Simulation summary

non-crystalline In–Ga–Zn oxide with [In]:[Ga]:[Zn] = 1:4:1, O atom (bonded to 3 Ga at 1.87 to 1.99 Å), pristine, quenched model 3; LAK on r²SCAN geometries (remark: such values missed their lab check; a learned potential made the glass); NQCC C_Q for ¹⁷O 5.77 MHz
a Si vacancy near the interface of Al2O3 on Si(001), 4.6 Å into the Si from interface 1, the upper (001) face of Si against Al2O3, at a site bonded to 4 Si; r2SCAN (remark: one site in one model; a nearby site is lower; a lower state of another sort isn't counted; includes a wider rearrangement of the stack; not converged with the cell's size; the same calculation in HSE06 missed its lab check); effective U for charge state +1 0.20 eV; effective U for charge state 0 0.87 eV
AlCl3* → AlCl2* + Cl* on Sc-precovered Al/Sc-terminated Al3Sc(111) (10.3 Sc/nm²), periodic surface cell of 1.16 square nanometres; rev-vdW-DF2 (remark: the surface itself rearranges; the program warned about an electronic state); length of the breaking Al-Cl bond in the transition state 3.96 angstrom; rigid-slab imaginary frequency at the first-order saddle point, given as a positive number 15 1/cm; net Bader charge of the adsorbate at the transition state -2.39 e; ZPE correction to the forward barrier -0.01 eV
the gas-phase ligand exchange Pt(CH3)2(cod) + SiH2Cl2 → PtH(CH3)(cod) + SiHCl2CH3, cod: 1,5-cyclooctadiene; transition-state theory with Eckart tunneling on r²SCAN-D4//ωB97X-D3(BJ) (remark: not checked against measurements; part of the path wasn't followed, so the barrier may be higher); log₁₀[k∞(100 °C)/(cm³ molec⁻¹ s⁻¹)] -23.2; log₁₀[k∞(200 °C)/(cm³ molec⁻¹ s⁻¹)] -21.7; log₁₀[k∞(300 °C)/(cm³ molec⁻¹ s⁻¹)] -20.7; log₁₀[k∞(400 °C)/(cm³ molec⁻¹ s⁻¹)] -20.0